Computed values

bilayer of α-In2Se3-type Al2Te3 (fourfold side down) in AbBcA CaAbC stacking, stacking notation starts at the bottom, capitals mark anions
functional: HSE06-D3(BJ) on r2SCAN+rVV10 geometries
remark: not checked against measurements; rough, as the gap is nearly or fully closed; sensitive to the layer spacing, which this method didn't relax
ΔE vs. AbBcA BcCaB stacking: 11.87 meV per unit cell

bare (110) surface of RuAl, ordered monolayer of the amine C18H39N (R-NH2 → RNH2*, R = octadecyl)
functional: BEEF-vdW on rev-vdW-DF2 geometries
remark: not checked against measurements; r2SCAN+rVV10's magnetism here may be an artefact; a small difference, which magnifies errors
energy change per molecule added on taking the packing density from 3.19 to 3.99 per nm² (negative if energy is released): -1.1 eV
energy change per molecule added on taking the packing density from 3.99 to 5.32 per nm² (negative if energy is released): -1.3 eV

HfSiO4 (I41/amd), Ge on Hf's site, net spin 1 μB at charge +1 and 0 μB at charge 0
functional: r²SCAN
remark: one charge would lose its carrier to a band
generalised configuration coordinate offset ΔQ between the +1 and 0 charge states: 1.74 amu^½ Å
largest single-atom relaxation between charge states +1 and 0: 0.08 Å

Ni₃Sn₄ (C2/m, monoclinic), Ni₃Sn₄ structure type (b < c < a, β = 105°), uniaxial-stress tensile loading along [001]
functional: RPBE
remark: not checked against measurements
engineering strain at the peak of the tensile stress–strain curve: 10 %

encounter complex for gas-phase conversion of NiCl₂ and SiH₂I₂ into NiClI and SiH₂ClI by ligand exchange, spin triplet
functional: ωB97X-D3(BJ)
ΔS(298 K, 1 bar) relative to separated reactants: -141.4 J/(mol K)
net Hirshfeld charge on the first reactant moiety: -0.23 e
total spin population on the atoms of the first reactant: 1.89

bare bixbyite In2O3(111), surface In atom (bonded to 5 O, and to Cl of the adsorbate; 0.9 Å below the adsorbate-free surface's top heavy atom; one of 2 alike) beside reacted BCl3 (split into BCl2 (on O) and Cl (on In)), coverage 0.56 per nm²
functional: r2SCAN ΔSCF on r2SCAN+rVV10 geometries
remark: its lab check passed, but had no case like this; its calibration, in a metal, may not carry over; other products may be lower
In 3d5/2 binding energy (referenced to the vacuum level of the adsorbate-free surface, calibrated to one measured line): 449.66 eV

divanadium nitride (P3̄1m, trigonal), substitutional Os impurity at the N site (Os_N), most stable of the symmetry-inequivalent sites
functional: RPBE on r2SCAN geometries
remark: not checked against measurements
dissolution energy of Os with bulk Os and N₂ as reference states: 6.30 eV

zirconium orthosilicate (I4₁/amd, tetragonal), H interstitial paired with a Si vacancy (Hᵢ–V_Si), charge -3, atom: Zr with 8 O at 1.92 to 2.38 Å, 3.5 Å from the defect
functional: PBEsol ΔSCF on r2SCAN geometries
remark: such values missed their lab check, which had only other elements
EB(Zr 3d) − EB(Zr 3d, perfect crystal): -1.46 eV

diamond-cubic germanium (Fd3̄m, cubic), substitutional In paired with substitutional Bi (In_Ge–Bi_Ge), lowest-energy configuration for each charge state
functional: HSE06
hydrostatic strain-induced shift in formation energy for charge state q = 0 at ΔV/V = -1.5%: 182 meV
hydrostatic strain-induced shift in formation energy for charge state q = 0 at ΔV/V = +1.5%: -176 meV
change in defect formation energy at -2% biaxial strain in the (001) plane, most favorable orientation, charge state 0: 312 meV
change in defect formation energy at +2% biaxial strain in the (001) plane, most favorable orientation, charge state 0: -309 meV
formation enthalpy change of the defect in charge state 0 with uniaxial loading along [110] to -1% strain, preferred orientation: 71 meV
formation enthalpy change of the defect in charge state 0 with uniaxial loading along [110] to +1% strain, preferred orientation: -80 meV

3C-SiC (F-43m), Pt on Si's site, net spin 0 μB at charge +2 and 1 μB at charge +1
functional: r2SCAN + one-dimensional multiphonon theory with HSE06 coupling
remark: the same atoms are lower as another defect; the carrier changes its orbital on the way; from an extrapolated curve; other routes probably dominate; such values missed their lab check badly, and real capture can be far faster
electron capture cross section by direct multiphonon emission at room temperature for the defect in charge state +2: 7.1e-19 cm²

a-InGaZnO (In:Ga:Zn = 1:4:1), O atom (bonded to 4 Ga; to 3 Ga without the defect; 2.71 Å from the defect) at interstitial H (charge -1; as H on metal; nearest metals Ga at 1.5 Å, Ga at 2.6 Å, Ga at 2.6 Å, In at 2.9 Å and Zn at 3.2 Å)
functional: HSE06 on r2SCAN geometries
remark: such values missed their lab check; a learned potential made the glass; usually not the lowest form at this charge; includes a lasting rearrangement of the glass
¹⁷O C_Q: 2.08 MHz

ordered Hf₀.₅Zr₀.₅O₂ (Pc, monoclinic), substitutional Sr impurity at the Hf site paired with a substitutional C impurity at the O site (Sr_Hf–C_O), polar orthorhombic phase, Hf and Zr in alternate (001) planes, charge -2, at a 4-fold site of O, C1 symmetry, local vibrational mode: the only one, an asymmetric Zr-C-Hf stretch
functional: r²SCAN
mode kinetic energy fraction on the defect C: 0.86

bare (100) surface of TiN, ordered monolayer of the thiol C11H25NS (R-SH → RS* + ½ H2, R = 11-aminoundecyl), 3.2 molecules/nm², 2 per cell
functional: r2SCAN+rVV10 on rev-vdW-DF2 geometries
remark: not checked against measurements
reaction energy per molecule relative to the uncoated surface and gas-phase molecules (negative = favorable): -2.31 eV
WF of the uncoated surface: 2.79 eV

zincblende AlN with 2.08% of the cations replaced by Si and 2.08% of the anions by C, no applied stress, one SQS realization with cell contents Al₄₇SiCN₄₇
functional: HSE06 on r2SCAN+rVV10 geometries
remark: not checked against measurements
VBM relative to wurtzite, aligned at the anions: 0.02 eV
CBM relative to wurtzite CBM (aligned at the anions): -1.34 eV

α-gallium(III) nitride, Au interstitial (Auᵢ), charge +2, spin 1/2, about Cs symmetry, nucleus: Ga with 4 N at 1.94 to 1.96 Å, 3.24 Å from the atom with the most spin
functional: PBEsol on HSE06 geometries
remark: the isotropic part lacks core polarization
⁶⁹Ga isotropic hyperfine coupling: -7.65 MHz
⁶⁹Ga anisotropic hyperfine parameter b (A∥ = a + 2b): 0.45 MHz

rhombohedral lanthanum aluminum oxide, Cl interstitial (Clᵢ)
functional: DD-RSH-CAM
remark: a lower state may be missing; r2SCAN misplaces the host's 4f levels; a charge may not be stable; the carriers may be the host's own; the host's gap may be too wide; the guest may have taken a host atom's site; this method missed its lab check
transition level ε(3+/2+) measured from the VBM: 0.03 eV
transition level ε(3+/2+) measured down from the CBM: 6.39 eV